{"formula": "Cs2Sc(HPO3)2F", "sg": "P-3m1", "xc": "r²SCAN", "electronic permittivity": 2.57, "lowest optical vibration at Γ [cm⁻¹]": -87, "highest vibration at Γ, with the longitudinal shift [cm⁻¹]": 2346}
{"formula": "AgAuI2", "sg": "No. 72", "xc": "HSEsol", "electronic permittivity": 4.43, "lowest optical vibration at Γ [cm⁻¹]": 25, "highest vibration at Γ, with the longitudinal shift [cm⁻¹]": 194}
{"formula": "zirconium titanate", "sg": "No. 88", "xc": "r²SCAN", "electronic permittivity": 5.51, "lowest optical vibration at Γ [cm⁻¹]": 134, "highest vibration at Γ, with the longitudinal shift [cm⁻¹]": 840, "mean frequency of the polar vibrations [cm⁻¹]": 178}
{"formula": "Gd2MoO6", "sg": "C2/c", "xc": "HSE06, on the structure from r²SCAN", "electronic permittivity": 4.21}